First-principles data

InAlO3 (Pm-3m) / PBEsol / polycrystalline shear modulus in the Voigt-Reuss-Hill approximation: 89.55 GPa / Young's modulus (Voigt–Reuss–Hill average): 233.0 GPa / single-crystal elastic constant C11: 298.4 GPa / single-crystal elastic constant C12: 143.9 GPa / single-crystal elastic constant C44: 98.82 GPa / ν_H: 0.301
Ca3ZnO (Pm-3m) / PBEsol (remark: doubtful) / polycrystalline shear modulus in the Voigt-Reuss-Hill approximation: 34.52 GPa / Young's modulus (Voigt–Reuss–Hill average): 84.53 GPa / single-crystal elastic constant C11: 85.38 GPa / single-crystal elastic constant C12: 34.00 GPa / ν_H: 0.224 / isotropic aggregate V_P: 5.603 km s⁻¹